DFT results

P at the Σ5 (210)[001] symmetric tilt grain boundary in bcc Mo (substituting for Mo, 1.13 solute atoms per nm²) was studied in PBEsol + Landauer transport (remark: the same calculation in r2SCAN missed its lab check on pure metals' clean boundaries; may not be converged), where its specific resistance added to the clean boundary's equals -0.003 fΩ m², its specific resistance equals 0.905 fΩ m², its mean electron reflection probability equals 53.1 % and its Landauer conductance per area equals 0.5872 ×10¹⁵ S/m².
the Σ3 (112) symmetric tilt grain boundary about the [1$\bar{1}$0] axis in CsCl-type NiAl, with Ag substituting for Ni (solute coverage of 4.98 nm⁻²) was studied in r²SCAN + Landauer transport (remark: this method missed its lab check on pure metals' clean boundaries; the solute changed the boundary's structure; may not be converged), where its specific resistance added to the clean boundary's equals 0.044 fΩ m², its specific resistance equals 0.335 fΩ m², its mean electron reflection probability equals 26.0 % and its Landauer conductance per area equals 0.7755 ×10¹⁵ S/m².
Within r²SCAN + Landauer transport, interstitial C at the Σ3 (112)[1-10] symmetric tilt grain boundary in L12 Al3Sc (solute coverage of 1.22 nm⁻²) (remark: this method missed its lab check on pure metals' clean boundaries; may not be converged) is found to have a specific resistance added to the clean boundary's of 0.11 fΩ m², a specific resistance of 1.89 fΩ m², a mean electron reflection probability of 51.5 % and a Landauer conductance per area of 0.2724 ×10¹⁵ S/m².
Within r²SCAN + Landauer transport, S at the fcc Cu Σ13(510)[001] STGB (replacing Cu, 1.02 solute atoms per nm²) (remark: this method missed its lab check on pure metals' clean boundaries; may not be converged) is found to have a specific resistance added to the clean boundary's of 0.122 fΩ m², a specific resistance of 0.235 fΩ m², a mean electron reflection probability of 20.9 % and a Landauer conductance per area of 0.8925 ×10¹⁵ S/m².
Within LAK + Landauer transport, Cl segregated at the fcc Ir Σ5 (210)[001] symmetric tilt GB (replacing Ir, 1.21 solute atoms per nm²) (remark: the same calculation in r2SCAN missed its lab check on pure metals' clean boundaries; may not be converged) is found to have a specific resistance added to the clean boundary's of 0.048 fΩ m², a specific resistance of 0.535 fΩ m², a mean electron reflection probability of 51.9 % and a Landauer conductance per area of 0.9700 ×10¹⁵ S/m².
C interstitial at the asymmetric 70° (10 $\bar{6}$ $\bar{4}$ 1)/(8 $\bar{6}$ $\bar{2}$ $\bar{9}$) grain boundary in hcp Ru (rank 19 among 94 sites, lowest MLIP energy first, solute density 0.99 nm⁻²) was studied in LAK + Landauer transport (remark: the same calculation in r2SCAN missed its lab check on pure metals' clean boundaries), where its specific resistance added to the clean boundary's equals 0.082 fΩ m², its specific resistance equals 0.847 fΩ m², its mean electron reflection probability (incident from the (10 -6 -4 1) grain) equals 54.5 %, its mean electron reflection probability (incident from the (8 -6 -2 -9) grain) equals 59.9 % and its Landauer conductance per area equals 0.6758 ×10¹⁵ S/m².
Within PBEsol + Landauer transport, an interstitial fluorine impurity at the (011) twin interface in C54 TiSi$_{2}$ (solute coverage 0.88 nm⁻², axes a < b < c) (remark: the same calculation in r2SCAN missed its lab check on pure metals' clean boundaries) is found to have a specific resistance added to the clean boundary's of 0.284 fΩ m², a specific resistance of 1.06 fΩ m², a mean electron reflection probability of 39.4 % and a Landauer conductance per area of 0.3707 ×10¹⁵ S/m².
substitutional Cl (Si site) at the (110) twin boundary of NiSi in the MnP structure (solute coverage of 2.94 nm⁻²) was studied in r²SCAN + Landauer transport (remark: this method missed its lab check on pure metals' clean boundaries), where its specific resistance added to the clean boundary's equals 0.77 fΩ m², its specific resistance equals 1.94 fΩ m², its mean electron reflection probability equals 54.0 % and its Landauer conductance per area equals 0.2785 ×10¹⁵ S/m².